DFT results

[hybrid DFT (HSE06)] sapphire (aluminum oxide), cobalt in an interstitial position (Co_i), ground-state structure at each charge state q (remark: the supercell may bias an open shell's anisotropy; not checked against measurements): E_f(strained) − E_f(unstrained) for q = +1 at EF = E_VBM, hydrostatic ΔV/V0 = -1.5% = 251 meV, E_f(strained) − E_f(unstrained) for q = +1 at EF = E_VBM, hydrostatic ΔV/V0 = +1.5% = -242 meV, formation energy at -2% (001) biaxial strain relative to the unstrained crystal, charge state +1, Fermi level at the valence band maximum = 408 meV, formation energy at +2% (001) biaxial strain relative to the unstrained crystal, charge state +1, Fermi level at the valence band maximum = -180 meV, strain-induced shift in formation energy for charge state q = +1 with EF at the valence band maximum, uniaxial stress along [100], ε = -1% = 72 meV, strain-induced shift in formation energy for charge state q = +1 with EF at the valence band maximum, uniaxial stress along [100], ε = +1% = -32 meV
[PBE0-D3(BJ) on r2SCAN+rVV10 geometries] silicon oxycarbide (amorphous, 9 at% C, 0 at% H, model formula Si42C10O64), reaction Si-C + H2O → Si-OH + H-C of one molecule with one Si-C bond, at one 1.98 Å bond picked for a low product, with the attacked Si bonded to 3 O and 1 C, and the leaving C to 4 Si at angles of 108°, 108° and 120° to the bond (remark: barely checked against measurements; the glass is a bond-switching model; other bonds change too; probably about 0.2 eV too low, to judge by coupled cluster on molecules; the highest of 3 saddles; includes the molecule's move from another atom, where it may react more easily; a higher saddle may lie on the way): activation barrier ΔE‡ referenced to the molecule's most stable precursor state at the bond = 1.25 eV